Simulation summary

compound & symmetry & functional & electric field gradient (EFG) V$_{zz}$ at thallium nuclei [×10²¹ V/m²] & η$_{Q}$(Tl) & electric field gradient (EFG) V$_{zz}$ at manganese nuclei [×10²¹ V/m²] \\
\hline
Tl$_{6}$MnCl$_{8}$ & Fm$\bar{3}$m & r2SCAN+U+rVV10 & 7.80 & 0.43 & 0.00 \\